- PbB2O4 (P2/c), neutral O vacancy: r²SCAN total magnetic moment change ΔM upon vacancy formation 0.00 Bohr magnetons
- Be3Te4Zn (I-42m, No. 121), V_{Zn}[0]: r²SCAN+rVV10 total magnetic moment change ΔM upon vacancy formation 0.00 Bohr magnetons
- C4Hf7N5Ta2 (Fm-3m, No. 225), V_{N}[0]: r²SCAN total magnetic moment change ΔM upon vacancy formation 0.00 Bohr magnetons
- La3MnSi5 (P-62c), neutral Mn vacancy: r²SCAN total magnetic moment change ΔM upon vacancy formation 3.48 Bohr magnetons